First-principles data

Crystal & Space group & Case & Method & Result \\
\hline
intermetallic V15Ru & Pm-3m & Cr_V (site 4 of 4), 1 in 30 & DFT (r2SCAN) & unit-cell parameter a 5.949 Å; average bond length at the dopant site (8 nearest neighbors) 2.537 Å; volumetric strain based on volume per atom -0.515 % \\
Ta3Nb2C2N3 & P3m1 & C_N⁰ (next to 6 Nb), 40-atom cell, from the pure elements & r2SCAN+SOC & energy of formation 2.2 eV \\